Calculated properties

Formula & Space group & Case & Functional & Remark & Result \\
\hline
Sn$_{4}$SSe$_{2}$Te & No. 25 & +2% biaxial strain in the (001) plane, other dimensions held & PET-MAD-S 1.6 (machine-learned potential) & - & energy relative to the unstrained cell 10.56 meV/atom; mean in-plane stress, positive in tension 1.983 GPa \\
Bi$_{4}$P$_{2}$Te$_{5}$Se & No. 156 & +2% biaxial strain in the (10-10) plane, other dimensions held & optB88-vdW & - & energy relative to the unstrained cell 6.998 meV/atom; mean in-plane stress, positive in tension 1.659 GPa \\
GST-124 (GeSb$_{2}$Te$_{4}$) & - & free-standing 2D crystal, +2% biaxial strain in its plane & PBEsol & - & energy relative to the unstrained cell 6.129 meV/atom; mean in-plane stress, positive in tension 2.161 N/m \\
HfZrTi2Si8 & Cm & +1.6% biaxial strain in the (001) plane & PET-OMAD-S (machine-learned potential) & - & energy relative to the unstrained cell 6.694 meV/atom; mean in-plane stress, positive in tension 4.410 GPa \\
In$_{3}$PAsSb & No. 156 & +1.5% shear strain between [1-100] and [0001] & LDA & - & energy relative to the unstrained cell 0.448 meV/atom; shear stress 0.337 GPa \\
Sb3GaSe4Te2 & - & sheet, +1% biaxial strain in its plane & PET-MAD-S 1.6 (machine-learned potential) & - & energy relative to the unstrained cell 0.895 meV/atom; mean in-plane stress, positive in tension 0.527 N/m \\
Cs2SnCdI6 & P4/m & +0.75% biaxial strain in the (100) plane & AM05 & doubtful: it includes the strain energy of another functional's geometry & energy relative to the unstrained cell 1.789 meV/atom \\
TaBiPb$_{2}$O$_{6}$ & No. 38 & +1% biaxial strain in the (001) plane & MACE-MPA-0 (machine-learned potential) & - & energy relative to the unstrained cell 1.145 meV/atom; mean in-plane stress, positive in tension 1.023 GPa \\
CuAlI4 & - & sheet, -0.5% biaxial strain in its plane & MACE-MPA-0 (machine-learned potential) & - & energy relative to the unstrained cell 0.309 meV/atom; mean in-plane stress, positive in tension -0.212 N/m \\
Sr2NiCoO6 & P4/mmm & -3.6% biaxial strain in the (100) plane, other dimensions held & PET-OMat-S (machine-learned potential) & - & energy relative to the unstrained cell 29.97 meV/atom; mean in-plane stress, positive in tension -12.42 GPa \\
AlCu$_{7}$ & No. 166 & -0.8% biaxial strain in the (11-20) plane & EAM (force field) & - & energy relative to the unstrained cell 1.220 meV/atom; mean in-plane stress, positive in tension -2.017 GPa \\
Sn$_{2}$Ag$_{3}$Ni$_{3}$ & No. 25 & -1.6% uniaxial strain along [001] & MACE-MPA-0 (machine-learned potential) & - & energy relative to the unstrained cell 0.516 meV/atom; uniaxial stress, positive in tension -0.649 GPa \\
AlBN$_{2}$ & No. 156 & -2.4% biaxial strain in the (0001) plane & SevenNet-l3i5 (machine-learned potential) & - & energy relative to the unstrained cell 16.58 meV/atom; mean in-plane stress, positive in tension -13.94 GPa \\
TiHf$_{2}$Se$_{3}$Te$_{3}$ & - & free-standing 2D crystal, +0.5% biaxial strain in its plane & PET-OMAD-S (machine-learned potential) & - & energy relative to the unstrained cell 0.362 meV/atom; mean in-plane stress, positive in tension 0.290 N/m \\
WMoTe4 & P-6m2 & +1.6% biaxial strain in the (0001) plane & LDA & - & energy relative to the unstrained cell 5.882 meV/atom; mean in-plane stress, positive in tension 2.575 GPa \\
Mo$_{2}$WSi$_{6}$ & No. 21 & -1.5% biaxial strain in the (010) plane & PBE & - & energy relative to the unstrained cell 9.816 meV/atom; mean in-plane stress, positive in tension -7.834 GPa \\